Computed values

Task: estimate the r2SCAN+rVV10 result for MoO2Cl2 adsorbed on a full inhibitor layer of aniline (bound by aniline → C6H6N* + ½ H2; 2.0 per nm²), less one molecule per cell, on pristine W(110) (supercell area of 1.48 nm²).
Answer: nearest-neighbor distance from the molecule's O to surface W 1.95 angstrom, nearest-neighbor distance from the molecule's Mo to surface W 2.48 angstrom, height of the precursor Mo atom above the topmost heavy atom of the undisturbed layer -0.2 angstrom and total Bader charge of the adsorbed molecule -2.09 e